Computed values

At the r2SCAN meta-GGA level, Ag₅(SeO₄)F₂ in Amm2, #38 shows a states at the Fermi level of 0.074 per eV per atom.
According to r2SCAN+rVV10, Sb₁₆Te₃ in R-3m, #166 has a states at the Fermi level of 0.049 per eV per atom.
According to r2SCAN meta-GGA, YCu8Ag3 in R3m has a states at the Fermi level of 0.37 per eV per atom.
According to r2SCAN meta-GGA, Ca₂Pt₂In₃Ge in Cm, #8 has a states at the Fermi level of 0.34 per eV per atom.
According to r2SCAN meta-GGA, Ba₆PdAg₂Au in P2₁/c, #14 has a states at the Fermi level of 0.66 per eV per atom.
At the r2SCAN meta-GGA level, Ba₅Rh₃ in P6₃/mcm, #193 shows a states at the Fermi level of 0.56 per eV per atom.
According to r2SCAN meta-GGA, Tm₅Pt₃ in P6₃/mcm, #193 has a states at the Fermi level of 0.80 per eV per atom.
At the r2SCAN meta-GGA level, Hf₂PtN in Cmcm, #63 shows a states at the Fermi level of 0.60 per eV per atom.
At the r2SCAN meta-GGA level, AgNiSe2 in R-3m shows a states at the Fermi level of 0.29 per eV per atom.
At the r2SCAN meta-GGA level, EuAl3CmO7 in Cmm2 shows a states at the Fermi level of 0.049 per eV per atom.
According to r2SCAN meta-GGA, PdCu2Au in P4/mmm has a states at the Fermi level of 0.26 per eV per atom.
According to r2SCAN meta-GGA, YRhB₄ in I4/mmm, #139 has a states at the Fermi level of 0.17 per eV per atom.
According to r2SCAN meta-GGA, Co₃PtN in Pm-3m, #221 has a states at the Fermi level of 0.86 per eV per atom.
At the r2SCAN meta-GGA level, LaFe₄B₄ in P4₂/n, #86 shows a states at the Fermi level of 0.47 per eV per atom.
At the r2SCAN meta-GGA level, OsO2 in P42/mnm shows a states at the Fermi level of 0.35 per eV per atom.
According to r2SCAN meta-GGA, Mn2Pd9Sb in P4/mmm has a states at the Fermi level of 0.64 per eV per atom.
At the r2SCAN meta-GGA level, ZrTc₂ in P6₃/mmc, #194 shows a states at the Fermi level of 0.90 per eV per atom.
According to r2SCAN meta-GGA, LaPd₂SnP in P4/nmm, #129 has a states at the Fermi level of 0.38 per eV per atom.
According to r2SCAN meta-GGA, Al₂IrO₆ in P4₂/mnm, #136 has a states at the Fermi level of 0.13 per eV per atom.
According to r2SCAN meta-GGA, RhZn2Ga in P63/mmc has a states at the Fermi level of 0.44 per eV per atom.
According to r2SCAN meta-GGA, Pd₇Au₃In in P1, #1 has a states at the Fermi level of 0.42 per eV per atom.
At the r2SCAN meta-GGA level, MgAu₂In₂ in Pmmn, #59 shows a states at the Fermi level of 0.27 per eV per atom.
At the r2SCAN meta-GGA level, Y2Ru3Si5 in Ibam shows a states at the Fermi level of 0.16 per eV per atom.
According to r2SCAN meta-GGA, SrScRh₂ in P4/mmm, #123 has a states at the Fermi level of 0.45 per eV per atom.
According to r2SCAN meta-GGA, Ca2PtGe in Amm2 has a states at the Fermi level of 0.54 per eV per atom.
According to r2SCAN meta-GGA, Ni₄AuS₈ in F-43m, #216 has a states at the Fermi level of 0.46 per eV per atom.
According to r2SCAN+rVV10, BaSrPdZn in R3m has a states at the Fermi level of 0.52 per eV per atom.
According to r2SCAN meta-GGA, MnIrGa in Pnma, #62 has a states at the Fermi level of 0.33 per eV per atom.
At the r2SCAN meta-GGA level, Nb₄InC₂Sb in P-6m2, #187 shows a states at the Fermi level of 0.36 per eV per atom.
At the r2SCAN meta-GGA level, TaNbMoFe in F-43m shows a states at the Fermi level of 0.48 per eV per atom.
According to r2SCAN meta-GGA, Ca₃Pd₂Ag₃ in P-62m, #189 has a states at the Fermi level of 0.37 per eV per atom.
According to r2SCAN+rVV10, Ag₂Br₄Cl in C2/m, #12 has a states at the Fermi level of 0.26 per eV per atom.